According to r2SCAN+rVV10, a single Mo adatom on the Ta(110) surface whose outermost layer is one-quarter Zn (remark: the added element's arrangement is assumed) has a distance to the closest Ta atom at the energetically most favorable site of 2.41 Å, a height above the topmost atom of the clean surface at the most stable adsorption site of 1.35 Å, a QTAIM (Bader) charge at the minimum-energy site of -0.46 e and an abs(ms) of the adatom from Hirshfeld partitioning, lowest-energy adsorption site of 0.00 μB.